RPBE on rescaled r²SCAN geometries gives (111) cleavage through a layer of substitutional Zn on Al sites in cubic Al in #225 (3.63 Zn per nm² or 1 per 4 primitive cells of the plane, neutral cell, cut between atomic planes 2.30 Å apart) (remark: not checked against measurements) a change in work of separation per Zn solute atom vs. the undoped crystal, without surface relaxation of -0.14 eV, an ideal cleavage strength (rigid separation, estimated at the opening where the r2SCAN stress peaks) of 10.4 GPa and a relative change in cohesive strength vs. the pure crystal (estimated at the r2SCAN peak-stress separation) of -3.3 %.